Rb5Cd2Tl11 in Amm2 by r2SCAN meta-GGA -> E_form -0.16 eV atom⁻¹
NaF₂ in I4/mmm, No. 139 by DFT (PBE) -> E_form -1.81 eV atom⁻¹